Calculated properties

Crystal & Space group & Case & Method & Remark & Result \\
\hline
bixbyite Y$_{2}$O$_{3}$ & - & F dopant on an O site adjacent to a N dopant on an O site (F$_\text{O}$–N$_\text{O}$), charge -1, spin 1/2, about C1 symmetry, nucleus: Y with 5 O at 2.22 to 2.35 Å and 1 F at 2.43 Å, 4.02 Å from the atom with the most spin & HSE06 & hardly checked against measurements for such a metal; this charge is never the stable one; the orbital term is left out, and may be large; the isotropic part lacks core polarization & ⁸⁹Y HFC principal value (smallest in magnitude) -28.5 MHz; yttrium-89 principal hyperfine coupling of intermediate magnitude -29.3 MHz; yttrium-89 principal hyperfine coupling of greatest magnitude -39.2 MHz \\
aminated monoclinic HfO$_{2}$(001) (bridging NH$_{2}$: 3.8 nm⁻², bridging OH: 3.8 nm⁻²) & - & O atom (bonded to H and O, and to Hf of the surface) of intact adsorbed H2O2, adsorbed at an areal density of 0.95/nm² & r2SCAN on r2SCAN+rVV10 geometries & the surface is metastable, as it has a lower form & Bader charge on O in the ground state -0.70 e \\
O$_{3}$* on C$_{2}$H$_{5}$-precovered Ru(10-15), 5.9 C$_{2}$H$_{5}$ nm⁻² & - & A = 1.35 nm² & rev-vdW-DF2 & includes a transfer of charge that depends on the cell, and is probably overstated; an adsorbed state may be short-lived; only a state on top of the layer, and a chemisorbed one may have been missed; it may split as it lands; the layer has a lower arrangement that the search missed; the search may have missed a lower arrangement of the layer & longest intra-adsorbate O-O bond length 1.33 Å \\
the gas-phase ligand exchange PtH(CH3)2Cp + BH3 → PtH2(CH3)Cp + BH2CH3 & - & - & ωB97M-V//ωB97X-D3(BJ) & not checked against measurements; a lower saddle may exist & 298 K activation enthalpy for the singlet channel measured from the separated-reactant asymptote 65.2 kJ/mol \\
BN & F-43m & vanadium (V, which isn't a vacancy) on B's site, charge 0, spin 1, about Td symmetry, nucleus: V with 4 N at 1.83 Å, part of the defect and with the most spin & HSE06 & - & integrated spin magnetization in the atom's Voronoi volume 1.794 electrons; s contribution to the site's PAW-sphere spin magnetisation 0.014 electrons; p contribution to the site's PAW-sphere spin magnetisation 0.007 electrons; integrated d spin density inside the atomic PAW sphere 1.815 electrons \\
Au on Si's site with added H near the interface of SiO2 on Si0.75Ge0.25(001) strained to Si & - & 3.6 Å into the Si0.75Ge0.25 from interface 1 & HISS & one site in one model; not checked against measurements & energy gain on capture of a free H atom (positive if bound) without change of the charge state +1 2.03 eV; energy gain on capture of a free H atom (positive if bound) without change of the charge state 0 1.99 eV; energy gain on capture of a free H atom (positive if bound) without change of the charge state -1 1.92 eV; energy gain on capture of a free H atom (positive if bound) without change of the charge state -2 2.36 eV; energy released on binding a free H atom when E$_{F}$ lies at the top of the Si$_{0.75}$Ge$_{0.25}$ valence band 1.99 eV; hydrogen binding energy referenced to the isolated atom (Fermi energy at the center of the Si$_{0.75}$Ge$_{0.25}$ bandgap, positive if favorable) 1.92 eV \\
fluorinated wurtzite ZnO (10-10) surface with an F coverage of 11.9 nm⁻² & - & ligand transfer F* + SiF3Cl → Cl* + SiF4, which hands Cl to a top Zn atom (originally bonded to 4 F and 1 O), cell area 1.34 nm² & r2SCAN+rVV10 & this method missed its lab check on barriers; a higher saddle may lie on the way; other bonds change too; the saddle covers only a later part of the step; the saddle may be that of another motion; the surface is metastable, as it has a lower form & E$_{TS}$ − E$_{intermediate}$ 0.67 eV; energy of the transition state relative to the isolated reactants -0.53 eV \\
the aqueous oxidation of the Si-H bond of SiH-H on an edge of a ten-atom cage cut from silicon and capped with H, as on a (100) face (a cluster model of silicon) by H2O2 with HF & - & 3 further explicit waters, etchant at 1 mol/L, its parts already together, one-step oxidation & ωB97M-V/C-PCM//B3LYP-D4 & this method missed its lab check; the change with temperature is unreliable & log10(k$_{Eyring}$/s⁻¹) per bond at 80 °C with 1 mol/L pre-associated etchant -10.4 \\